First-principles data

Formula & Space group & Case & Theory & net magnetization [μ_B/atom] \\
\hline
CrVO₂Cl₂ & Pmm2 & atomically thin sheet, 2-layer-thick film & PBEsol+U & 0.8 \\
NiP₂SnSe₆ & C2 & atomically thin sheet, layer count 1 & rev-vdW-DF2 & 0.2 \\